Calculated properties

Compound	Case	Theory	Remark	O 1s BE shift (initial state only) vs. mean O BE of the defect-free film [eV]	ΔE_B(O 1s, initial state) with respect to the same site in the defect-free cell [eV]
amorphous InGaZnO4	O atom (bonded to 2 In and 2 Zn; 3.43 Å from the defect) at interstitial H (charge +1; as a hydroxyl; nearest metals Ga at 2.4 Å, In at 2.6 Å, Ga at 2.8 Å, Ga at 2.9 Å and Zn at 3.0 Å)	r2SCAN	not checked against measurements; a learned potential made the glass; includes a lasting rearrangement of the glass; without the cell's charged background, about 0.2 eV higher per unit of positive charge; with the core hole its sign may differ	0.42	0.21